Simulation summary

We ran r2SCAN on Ag1 Hf1 In1 Zn1 (P4mm) and found that its formation energy is -0.15 eV per atom.